Calculated properties

With LAK on r2SCAN geometries, we obtain for an O atom (of a hydroxyl; neighbours In at 2.25 Å (which has 5 O), In at 2.27 Å (6 O), In at 2.34 Å (6 O); H at 0.994 Å; 0.99 Å from the defect) at interstitial H (charge -1; as a hydroxyl; nearest metals Zn at 2.6 Å, In at 2.7 Å, In at 2.8 Å, Zn at 2.9 Å and Zn at 2.9 Å) in a-InZnO (In:Zn = 1:3) (remark: such values missed their lab check; a learned potential made the glass; it may ionize in a larger cell; metals trap two of the electrons, and in HSE06 such forms are almost never as stable as charge +1) a nuclear quadrupole coupling constant C_Q of ¹⁷O of -5.11 MHz and an EFG tensor asymmetry of 0.41.
With transition-state theory on rev-vdW-DF2//r2SCAN+rVV10, we obtain for the reaction O-H* + O-Hf(NMe2)3* → (O)2Hf(NMe2)2* + HNMe2 (later ligand exchange; following O-H* + Hf(NMe2)4 → O-Hf(NMe2)3* + HNMe2; the grafted Hf is bonded to two O and one OH of the surface) on hydroxylated monoclinic HfO2(001) with 7.6×10¹⁴ cm⁻² bridging OH groups (1.06 nm² slab cell) (remark: r2SCAN+rVV10 missed its lab check on barriers) a log10[k(100 °C)/s⁻¹] of 8.8, a log10[k(200 °C)/s⁻¹] of 9.7, a log10[k(300 °C)/s⁻¹] of 10.3 and a log10[k(400 °C)/s⁻¹] of 10.8.
Calculations on an ordered monolayer of the thiol C4H10S (R-SH → RS* + ½ H2, R = butyl) on bare Ni(111) (5.5 molecules per nm², 2 per cell) with r2SCAN+rVV10 on rev-vdW-DF2 geometries (remark: not checked against measurements; uncertain by about 0.2 μB) yield an adsorption-induced change in the spin magnetic moment of the ferromagnetic slab of -0.3 μB per molecule.
Calculations on Nb on Ti's site in free-standing monolayer TiS3 with HSE06 hybrid DFT (remark: the carrier is lower when delocalised; such values missed their lab check) yield a transition level ε(-/0) measured from the VBM of 1.41 eV, a transition level ε(-/0) measured down from the CBM of -0.31 eV and a (0/-1) transition level referenced to vacuum of -4.36 eV.
Calculations on the bond-breaking step that turns adsorbed HCN into adsorbed CN plus hydrogen adatom on Al/Ni-terminated NiAl(110) with harmonic transition-state theory on optB88-vdW//rev-vdW-DF2 (remark: the same calculation in rev-vdW-DF2 missed its lab check on barriers) yield a log10(k_1/s⁻¹), forward step, T = 200 °C of 3.4, a log10(k_1/s⁻¹), forward step, T = 300 °C of 5.1, a log10(k_1/s⁻¹), forward step, T = 400 °C of 6.4, a log10 k_b (s⁻¹ per site, unit coverages) at 300 °C of 3.7 and a base-10 logarithm of the reactive sticking coefficient at 300 °C of -1.9.
Calculations on the ionizing collision of an electron with a free ZrCl3 molecule producing ZrCl2 + Cl⁺ + 2e with r2SCAN-D4//ωB97X-D3(BJ) (remark: not checked against measurements) yield a thermochemical threshold at 0 K of 18.32 eV.
Calculations on gaseous AlMe2(OCH2CF3)⁻ (doublet, anion of: dimethyl(2,2,2-trifluoroethoxo)aluminium) with ωB97X-D3(BJ) yield an energy of zero-point vibrations of 3.201 eV.
Calculations on a W-for-Si substitution (W_Si) in hexagonal TaSi2 (space group No. 180) with RPBE on r2SCAN geometries (remark: not checked against measurements) yield a dissolution energy of W with elemental bulk W and Si as reference states of 2.44 eV.
With RPBE, we obtain for hexagonal Ti (space group No. 194) (pure shear stress on the (0001) plane in the [2-1-10] direction) (remark: not checked against measurements; in r2SCAN the structure is unstable, or nearly so, even before it's strained; sensitive to the electronic smearing; earlier instabilities weren't tested) an engineering shear strain γ_m corresponding to the stress maximum of 17.5 %.
Calculations on Hhfac adsorbed on Ir(211) (Hhfac: hexafluoroacetylacetone (enol)) with RPBE//rev-vdW-DF2 (remark: the same calculation in rev-vdW-DF2 missed its lab check) yield an adsorption energy E_ads (negative = bound) of -0.77 eV and a formation energy ΔE_f with respect to gaseous H2O, CH4, HF and H2 of 10.56 eV.
With HSE06 ΔSCF on r2SCAN+rVV10 geometries, we obtain for a surface Ga atom (bonded to 3 O; 1.3 Å below the adsorbate-free surface's top heavy atom) beside reacted AlMe2Cl (split into CH3AlCl (on O) and CH3 (on O)) on bare amorphous InGaZnO4 substrate (surface concentration Γ = 0.86 nm⁻²) (remark: its lab check passed, but had no case like this; one small patch, and a learned potential made the glass; its calibration, in a metal, may not carry over; other products may be lower) a binding energy E_b of the gallium 2p3/2 level with respect to the vacuum level of the surface without adsorbates (calibrated to one measured line) of 1123.57 eV.
Calculations on tricarbonyl(2,3-dimethylbutadiene)ruthenium adsorbed on SiOCH model surface of methylated a-SiO2 (2.8 Si-CH3/nm², 1.4 OH/nm²) (lateral cell area: 1.45 nm²) with r2SCAN+rVV10 (remark: not checked against measurements; one patch of a glass that a learned potential made; the slab may have a lower form) yield a molecular E_ads, negative for exothermic adsorption of -0.69 eV.
Calculations on the band of the antisymmetric Si-Cl stretch of Cl bonded to Si (2 modes per cell) at the reacting site after the step SiCl2(g) + Cl* → SiCl3* (at a surface Ge atom next to Ge) on Cl-covered Si(001)-2×1 (2.4 nm² cell) with rev-vdW-DF2 (remark: not checked against measurements; the product may have lower forms) yield a surface-normal component of the infrared intensity per cell of 24 km/mol.
With r2SCAN on r2SCAN+rVV10 geometries, we obtain for a C atom (in C5H7O2; bonded to 3 H and C; one of 2 alike) of reacted acetylacetone (enol) (split into C5H7O2 (on Zr) and H (on O)) on bare (-111) surface of monoclinic ZrO2 (surface concentration Γ = 0.75 nm⁻²) (remark: other products may be lower) a net Bader charge of the carbon atom in the ground state of -0.04 e, a q_Bader(C) with the core hole (hole charge included) of -1.14 e and an adsorbate's uptake of Bader electrons in response to core ionisation (overstates the charge transfer) of 0.13.
With r2SCAN+rVV10, we obtain for a parallel-plate capacitor of wurtzite-type AlN(0001) with both Cr(110) plates grounded (8 cation planes thick, bcc Cr strained to fit the film, abrupt single-domain model, at the interface that the polarization points toward) (remark: not checked against measurements) a distance between the film's outermost cation plane and the first electrode plane of 2.48 Å, a rumpling of the electrode's first atomic plane of 0.29 Å, a Bader charge summed over the near half of the electrode, per interface area of -4.01 e/nm², an average net Bader charge of the outermost N in the film of -2.39 e and a maximum N–cation rumpling at the film's termination (positive for N outward) of -0.63 Å.
Calculations on the aqueous equilibrium [Pb(H2O)6]²⁺ + H3SiO4⁻ ⇌ [Pb(H3SiO4)(H2O)3]⁺ + 3 H2O (ligand, in any protonation state: silicate) with DLPNO-CCSD(T)/CBS//B3LYP-D4 plus ωB97M-V/SMD solvation with no outer waters (remark: the same calculation in ωB97M-V/SMD missed its lab check; the method's mean absolute error on like measurements is 9.5 log units) yield a log10 K_assoc at T = 25 °C of 13.7.